First-principles data

crystal  space group  case  theory  remark  result
Zr₂Pd₃AlCl₂ (zirconium palladium aluminum chloride)  I4̄m2  at 1.5 GPa  PBE+D3(BJ)  -  volume 19.4 A^3/atom
alpha-zirconium  -  -  DFT-PBEsol  without LO-TO splitting  highest-frequency Γ mode without LO–TO splitting 162 cm^-1
K₂Zn₃N₂Te  P6/mmm  -  MACE-MPA-0 (machine-learned potential)  -  bulk modulus 38 GPa
tungsten digermanide  I4/mmm  +0.75% uniaxial strain along [001]  PW91  -  N(E) within ~0.2 eV of EF 0.294 states/eV per atom; average vF 4.699 10⁵ m/s
Nb-In compound NbIn₇  Im3̄m  -  DFT-PBE  -  calculated energy band gap 0.00 eV
Zn₄ZrP₂As₂  P4/mmm  -  MACE-MPA-0 (machine-learned potential)  -  volume 20.2 A^3/atom
Ag3Cu3Sn2  Pmm2  +1.5% biaxial strain in the (001) plane, other dimensions held  PET-OMAD-S (machine-learned potential)  -  total energy per atom referenced to zero strain 4.980 meV atom⁻¹; mean in-plane normal stress in the tension-positive convention 3.168 GPa
InGa3Se4  P3m1  -  PBE+D3(BJ)  -  C33 38.30 GPa; C44 9.10 GPa; VRH Poisson's ratio 0.256; hole effective mass (harmonic mean over directions) 0.181 mₑ